DFT results

formula; symmetry; functional; result
Ag2HgSnS4; I-42m; r2SCAN+rVV10; valence-band separation Ev1 − Ev2 0.00 eV
KMnF3 (potassium manganese trifluoride); Imma; r2SCAN+SOC; "magnetic anisotropy constant K 0.0001 MJ/m³; E_MAE 0.00 meV per magnetic atom"
Ba2MgZn2; C2/c; r2SCAN meta-GGA; atomic volume 32.6 Å^3/atom
VW4Si10; I4/mmm; r2SCAN meta-GGA; "ε2 at 0.5 eV excluding the intraband (Drude) term 18; ε2 at 0.75 eV excluding the intraband (Drude) term 9.3; ε2 at 1 eV excluding the intraband (Drude) term 7.6; ε2 at 1.25 eV excluding the intraband (Drude) term 7.7; ε2 at 1.5 eV excluding the intraband (Drude) term 7.9; ε2 at 2 eV excluding the intraband (Drude) term 9.6"